DD-RSH-CAM predicts that interstitial Mo in zinc-blende ZnS (F-43m) (remark: a lower state may be missing; this method missed its lab check on levels) has an emission linewidth at room temperature for hole capture by the +1 charge state of 0.33 eV.
DFT-HSE06 gives Sr replacing Mg (SrMg) in magnesium aluminate spinel (#227) (remark: a charge may not be stable) an emission FWHM at room temperature for electron capture in charge state +1 of 0.80 eV.
DD-RSH-CAM gives C on S's site in 3R-MoS2 (R3m) (on the 3a site with 3 Mo neighbours at a mean 2.40 Å) an emission linewidth at room temperature for hole capture by the -1 charge state of 0.23 eV.
DD-RSH-CAM predicts that Be on Mg's site in rutile MgF2 (P42/mnm) has an emission FWHM at room temperature for electron capture in charge state +1 of 0.97 eV.
DD-RSH-CAM predicts that Ir replacing Nb (IrNb) in B-niobium pentoxide has an emission FWHM at room temperature for electron capture in charge state +1 of 0.66 eV.
DD-RSH-CAM gives Pt replacing Zn (PtZn) in zinc selenide an emission linewidth at room temperature for hole capture by the -1 charge state of 0.29 eV.
DFT-HSE06 predicts that a Li interstitial defect (Li$_\text{i}$) in rhombohedral barium titanate (#160) (remark: a lower state may be missing; not converged with the cell's size; this method missed its lab check on levels) has an emission linewidth at room temperature for hole capture by the 0 charge state of 0.67 eV.
DFT-HSE06 predicts that Bi replacing Ge (BiGe) in rutile germanium dioxide (remark: a charge may not be stable; this method missed its lab check on levels) has an emission linewidth at room temperature for hole capture by the 0 charge state of 0.74 eV.
DD-RSH-CAM predicts that As replacing Cd (AsCd) in cadmium telluride (remark: a lower state may be missing) has an emission linewidth at room temperature for hole capture by the 0 charge state of 0.48 eV.
DD-RSH-CAM predicts that vanadium replacing Cd in zinc-blende cadmium sulfide (remark: this method missed its lab check on levels) has an emission linewidth at room temperature for hole capture by the 0 charge state of 0.47 eV.
DFT-HSE06 predicts that Sn replacing S (SnS) in ordered GeSe$_{0.25}$S$_{0.75}$ (#2) (atomically ordered alloy, substitution at the 2i Wyckoff site, 3 neighbouring Ge atoms, average site–Ge distance 2.43 Å) (remark: a charge may not be stable) has an emission linewidth at room temperature for hole capture by the -1 charge state of 0.28 eV.
DD-RSH-CAM predicts that Gd replacing Si (GdSi) in zircon-type hafnium silicate (remark: a charge may not be stable; this method missed its lab check on levels) has an emission FWHM at room temperature for electron capture in charge state 0 of 0.99 eV.